Calculated properties

Q: What does r²SCAN give for a complex of an O self-interstitial and a Ti substitutional on Ga (O_i–Ti_Ga) in monoclinic Ga2O3 (charge +1, Ga position with CN 6 and d(Ga–O) = 1.94–2.07 Å, plus O position with CN 3 and d(O–Ga) = 1.84–1.94 Å) (remark: such values missed their lab check, which had only other elements)?
A: The initial-state Ga 2p binding-energy shift from the perfect crystal (one atom 2.7 Å from the defect's centre) is 0.81 eV, the initial-state Ga 2p binding-energy shift from the perfect crystal (one atom 2.8 Å from the defect's centre) is 0.36 eV, the initial-state Ga 2p binding-energy shift from the perfect crystal (mean over 2 atoms 3.0 Å from the defect's centre) is 0.52 eV and the initial-state Ga 2p binding-energy shift from the perfect crystal (one atom 3.9 Å from the defect's centre) is 0.30 eV.